{"formula": "SiGe", "sg": "C2", "case": "(100) face, 7.9 Å film, hydrogen-capped", "xc": "HSE06", "electron affinity (EA) [eV]": 3.0}
{"formula": "rubidium tetrabromoaurate", "sg": "P21/c", "case": "(001) face, 13.1 Å film", "xc": "mBEEF", "electron affinity (EA) [eV]": 5.4}
{"formula": "Sc2SbBi", "sg": "Pbcm", "case": "(010) face, 3.6 Å film", "xc": "LDA", "electron affinity (EA) [eV]": 5.1}
{"formula": "CaLaCuTe3", "sg": "P21/m", "case": "(010) face, 8.6 Å film", "xc": "r²SCAN", "electron affinity (EA) [eV]": 3.2}